First-principles data

Formula, Space group, System, Method, Remark, Result
2H-WSe2, P63/mmc, F on Se's site, HSE06, -, F–W nearest-neighbour bond length for charge 0 2.15 Å; fluorine displacement from the lattice site in the 0 charge state 0.50 Å; F–W nearest-neighbour bond length for charge -1 2.18 Å; fluorine displacement from the lattice site in the -1 charge state 0.57 Å
CNC(CH₃)NC* dissociation to CNC(CH₂)NC* + H* at the (0001) surface of cobalt, -, -, rev-vdW-DF2, not checked against measurements, reaction energy at infinite separation of the adsorbed species 0.61 eV
surface reaction Al(C₂H₅)₃* + TiCl₄* ⟶ Al(C₂H₅)₃Cl* + TiCl₃* on the Al-terminated Al₃Ti(110) slab, -, -, harmonic transition-state theory on r2SCAN+rVV10//rev-vdW-DF2, "the same calculation in rev-vdW-DF2 missed its lab check on barriers; may include the slab's own magnetism; only an estimate, as no saddle converged; a reactant or product has no intact minimum", "common logarithm of the rate constant of the back reaction in s⁻¹ per site, at 300 °C and unit coverages 5.7"
c-Si, -, "Al at a substitutional site complexed with Pt at a substitutional site (Al_Si–Pt_Si), charge 0, spin 1/2, about C1 symmetry, nucleus: Si with 1 Pt at 2.34 Å and 3 Si at 2.34 to 2.39 Å, 4.02 Å from the atom with the most spin", HSE06, the isotropic part lacks core polarization, isotropic hyperfine interaction with the ²⁹Si nucleus -26.0 MHz; anisotropic ²⁹Si hyperfine constant b (A∥ = a + 2b) -9.09 MHz
CF₃ adsorbed on the Ir(111)(2×2)-O surface with O in fcc hollows at 1/4 ML, -, "coverage 0.98 per nm², intact", vdW-DF2, not checked against measurements; a bond of the surface opens, "adsorption energy, defined as E(adsorbate/surface) − E(surface) − E(free adsorbate) -2.05 eV"
"aqueous conversion of [Cu(C4H13N3)(H2O)2]²⁺ (square pyramidal, doublet, ligand bound by 3 amine N) to [Cu(C4H13N3)(H2O)]²⁺ (square planar, doublet, ligand bound by 3 amine N)", -, "balanced by liquid water; ligand, in any protonation state: diethylenetriamine", r2SCAN-D4/SMD//B3LYP-D4 with no outer waters, not checked against measurements, "standard Gibbs energy change (ΔG°, 25 °C) 11.0 kJ mol⁻¹"
fluorosilicate glass (SiOF) with 7% F (modelled as Si36F8O68), -, "one NO molecule, at one cell's lowest site, centred 3 Å from the nearest atom of the undisturbed glass, closest contact N to O 3.03 Å", r2SCAN on r2SCAN+rVV10 geometries, not checked against measurements; the glass is a bond-switching model; the search can miss sites where the gas takes an electron or reacts, energy of solution from the gas phase (negative if energetically favourable) -0.14 eV
second intermediate in the aqueous cleavage of the Si-O bond of Si(OH)2F-OSiH3 (a cluster model of SiO2) by water (helped by acetic acid), -, "3 further explicit waters, etchant at 1 mol/L, associative path; at this point: adduct", B3LYP-D4/C-PCM, -, Si–O(leaving group) distance 1.663 Å